In the lab, Pt2Al3 (phase not stated) shows a density of 9.862 g/cm³ (phase stable below 1794 K, X-ray). Calculations on Pt2Al3 in R-3m, no. 166 with DFT (PBEsol) yield a calculated density of 10.40 g/cm^3, a mean NN distance of 2.606 Å, an a of 2.910 Å, a cell length c of 30.79 Å and an average nearest-neighbor distance at the 12-coordinate Al site of 2.795 Å.
Calculations on Ni3InSn2 in P6/mmm (+3% biaxial strain in the (0001) plane) with PET-OMat-S (machine-learned potential) (remark: without LO-TO splitting) yield a maximum zone-center phonon frequency (no LO-TO splitting) of 243 cm⁻¹.
With r2SCAN meta-GGA, we obtain for ZnSiAs2 in R3m (-2% biaxial strain in the (11-20) plane) a lowest optical phonon frequency at Γ (imaginary shown as negative) of 62.99 cm⁻¹.
Calculations on CaCo2P2 in I4/mmm, no. 139 with PET-OMat-S (machine-learned potential) yield a lowest optical phonon frequency at Γ (imaginary shown as negative) of 194.4 cm⁻¹.
Measurements on CuInSe2 (tetragonal, I-42d) at ambient pressure find a band gap of 1.01 eV (direct). Calculations on chalcopyrite CuInSe2 in I-42d (at 2 GPa) with HSE06 hybrid DFT yield a calculated bandgap of 0.83 eV.
With rVV10, we obtain for Co2CrS4 in P-42m, no. 111 (remark: without LO-TO splitting) a maximum zone-center phonon frequency (no LO-TO splitting) of 466 cm⁻¹.
With DFT (PBEsol), we obtain for MgPt5P in P4/mmm, no. 123 (remark: without LO-TO splitting) a maximum zone-center phonon frequency (no LO-TO splitting) of 347 cm⁻¹.
Calculations on SrGeP2O8 in C2/m with r2SCAN meta-GGA yield an a of 7.851 Å, a b-axis length of 5.091 Å, a cell length c of 7.349 Å, a calculated density of 3.971 g/cm^3, a mean NN distance of 1.644 Å and a conventional-cell β of 94.30 °.
Calculations on PbHg2TeSSe in P21 (on the lattice of CdHg2TeSSe) with HSE06 hybrid DFT yield a calculated minimum direct band gap of 1.729 eV.
Calculations on GaAl2N3 in I4/mmm (at 20 GPa) with r2SCAN meta-GGA yield a lowest optical phonon frequency at Γ (imaginary shown as negative) of 232.2 cm⁻¹, a Tr(κ_L)/3 at 300 K of 54.68 W m⁻¹ K⁻¹, an in-plane (⊥ c) lattice thermal conductivity at 300 K of 61.54 W m⁻¹ K⁻¹ and a κ_l,avg (300 K, no isotope scattering) of 55.44 W m⁻¹ K⁻¹.
With r2SCAN meta-GGA, we obtain for TiCoGe in P-62m, no. 189 (+3.6% biaxial strain in the (0001) plane) (remark: doubtful: the cells may be in different spin or electronic states, so their differences needn't come from the stated change) a DOS near E_F (about ±0.2 eV) of 0.535 states/eV per atom, a spin polarization around the Fermi energy of 15.64 %, a largest local spin magnetic moment μ_spin of 1.369 μ_B, a strain energy per atom of -11.04 meV per atom and a mean in-plane stress σ_∥ (positive = tensile) of -1.098 GPa.
With HSE06 hybrid DFT, we obtain for HgZnS2 in Pna21 a calculated bandgap of 1.71 eV.
Calculations on FeIr4 in R-3m with DFT (PBEsol) yield a bulk modulus B of 333 GPa.
Calculations on CsCdTlCl6 in P312 with r2SCAN50+SOC yield a calculated bandgap of 6.50 eV.
With r2SCAN meta-GGA, we obtain for CsScS2 in P6_3/mmc, no. 194 (at 1.5 GPa) a lowest optical phonon frequency at Γ (imaginary shown as negative) of 51.65 cm⁻¹, a mean electronic dielectric constant ε_∞ of 5.404, a long-wavelength index of refraction (isotropic average) of 2.325 and a signed birefringence (n_ε − n_ω) of -0.192.
Calculations on Ca2CuO3 in Immm, no. 71 with optB88-vdW yield a lowest optical phonon frequency at Γ (imaginary shown as negative) of 125.2 cm⁻¹.
With HISS, we obtain for InGa3S2Se4 in Cm, no. 8 a calculated bandgap of 2.85 eV.
With r2SCAN meta-GGA, we obtain for Y3PtZn3Si2 in P-62m, no. 189 an atomic volume of 19.2 A^3/atom.
Calculations on GaAl4N2Sb3 in I-4m2, no. 119 with HSE06 hybrid DFT (remark: doubtful: it relaxed to a cell whose proportions differ from the given one's by over 8%; without LO-TO splitting) yield a maximum zone-center phonon frequency (no LO-TO splitting) of 478 cm⁻¹.
Calculations on CaSn3Se4 in Pm-3m, no. 221 with DFT (PBEsol) yield a modulus of rigidity (Hill average) of 28.77 GPa, an E_Hill of 73.73 GPa, an ω_max(Γ) of the simulation cell of 178.2 cm⁻¹, a Poisson's ratio from the Hill-averaged bulk and shear moduli of 0.281, a polycrystalline longitudinal sound velocity of 4.088 km/s and a polycrystalline transverse sound velocity of 2.254 km/s.
Calculations on PdPt5Ge3 in Amm2, no. 38 with AM05 (remark: doubtful: it includes the strain energy of another functional's geometry) yield a mixing energy relative to Pt2Ge and Pd2Ge in the P-62m structure of -13.99 meV per atom.
Calculations on La2Rh2Ag in P2/m, no. 10 (+2.4% biaxial strain in the (001) plane, other dimensions held) with DFT (PBEsol) (remark: doubtful: it relaxed to a cell whose proportions differ from the given one's by over 8%) yield a DOS near E_F (about ±0.2 eV) of 0.638 states/eV per atom, a strain energy per atom of 14.80 meV per atom and a mean in-plane stress σ_∥ (positive = tensile) of 4.082 GPa.
With r2SCAN meta-GGA, we obtain for Sn5Si2C in P3m1, no. 156 (at 2 GPa) a dilatation ΔV/V of -3.145 %.
With HSE06 hybrid DFT, we obtain for HfRu3N4 in Pm-3m, no. 221 a DOS near E_F (about ±0.2 eV) of 0.319 states/eV per atom, a spin polarization around the Fermi energy of -63.78 % and a largest local spin magnetic moment μ_spin of 0.728 μ_B.
With SCAN, we obtain for CuCdGaS3 in Cm, no. 8 (-3% biaxial strain in the (001) plane) a calculated minimum direct band gap of 0.569 eV.
With DFT (PBEsol), we obtain for Ca2RhPt3 in R-3m a DOS near E_F (about ±0.2 eV) of 0.409 states/eV per atom.
With rev-vdW-DF2, we obtain for Zn3Y6Al2In in Immm, no. 71 a DOS near E_F (about ±0.4 eV) of 0.649 states/eV per atom.
With r2SCAN+D3(BJ), we obtain for Lu2SnN in R-3m, no. 166 a heat of formation of -1.36 eV/atom.
Calculations on SrLaAu4 in Cmmm with r2SCAN+D3(BJ)-ATM (remark: doubtful: this method may have relaxed the cell to another structure than the given one) yield a DOS near E_F (about ±0.4 eV) of 0.546 states/eV per atom.
Calculations on Rh3PtB4 in C222, no. 21 with r2SCAN+SOC (remark: doubtful: it includes the strain energy of another functional's geometry) yield a heat of formation of -0.01 eV/atom.
Calculations on Ag2CuAuSb2 in P-4m2, no. 115 with DFT (PBEsol) yield an atomic volume of 19.4 A^3/atom.
With HSE06 hybrid DFT, we obtain for HfRh2Cu in Fm-3m, no. 225 a lowest optical phonon frequency at Γ (imaginary shown as negative) of 151.2 cm⁻¹.